Calculated properties

Q: What does r²SCAN+rVV10 give for P21/c HfO2 with 6.25% of the cations replaced by Pb, charge-balanced by O vacancies at 3.12% site concentration (zero stress, one Hf30Pb2O62 special quasirandom structure (SQS))?
A: The mean static dielectric constant at fixed strain is 18.4, the lowest principal low-frequency permittivity at constant strain, electronic plus ionic is 15.8, the intermediate principal value of the clamped static dielectric tensor is 18.9 and the highest principal component of the static clamped-strain permittivity is 20.4.